Within GGA-PBEsol, monoclinic GaIn2Cd3P3Se3 in Cm, no. 8 is found to have a computed minimum direct energy gap of 0.534 eV.
Within HSE, hexagonal ZnTa5 in P-62m, no. 189 is found to have an average volume per atom of 17.9 Å³ per atom.
monoclinic SnSe2O6 in P21/c, no. 14 (-1.2% biaxial strain in the (100) plane) was studied in SevenNet-l3i5 (machine-learned potential), where its average volume per atom equals 15.7 Å³ per atom.
trigonal ZnBaOTe in P3m1, no. 156 was studied in HISS+SOC, where its second-order elastic constant C33 equals 60.82 GPa, its second-order elastic constant C44 equals 20.37 GPa, its Poisson's ratio νH in the Hill approximation equals 0.307, its speed of sound (longitudinal, polycrystalline) equals 3.708 km/s, its speed of sound (shear waves, polycrystal) equals 1.956 km/s and its θD from elastic constants equals 220.9 K.
hexagonal In2Mg in P-62m, no. 189 was studied in GGA-PBEsol (remark: doubtful), where its near-Fermi-level density of states (DOS, window half-width ≈ 0.2 eV) equals 0.457 states/eV per atom.
Zr2MoMg in P4/mmm was studied in r²SCAN, where its average volume per atom equals 20.6 Å³ per atom.
hexagonal AlSH in P-6m2, no. 187 was studied in SCAN, where its computed energy band gap equals 0.00 eV.
tetragonal GaZnTaGe in I-4m2, no. 119 was studied in HSE, where its bulk elastic modulus equals 140 GPa.
Within HSE, tetragonal GaYLi2Te4 in I-4, no. 82 is found to have a me* of 0.56 m0.
tetragonal AlNi2Pd in P4/mmm, no. 123 (-1% uniaxial strain along [001]) was studied in WC, where its near-Fermi-level density of states (DOS, window half-width ≈ 0.2 eV) equals 1.010 states/eV per atom, its Fermi velocity averaged over the Fermi surface equals 2.451 10⁵ m/s, its spin polarization around the Fermi energy equals -22.96 % and its highest spin moment of any atom equals 0.211 μB.
Within GGA-PBEsol, tetragonal CuAuSrGe2 in I-4m2, no. 119 (+2.25% biaxial strain in the (001) plane, other dimensions held) is found to have a near-Fermi-level density of states (DOS, window half-width ≈ 0.2 eV) of 0.325 states/eV per atom, an E_strain of 10.19 meV per atom and a mean in-plane normal stress in the tension-positive convention of 3.552 GPa.
rhombohedral SnSe2 (tin(IV) selenide) in R-3m, no. 166 was studied in rVV10, where its minimum optical phonon frequency ω_min at the Γ point (imaginary modes negative) equals 91.37 cm⁻¹.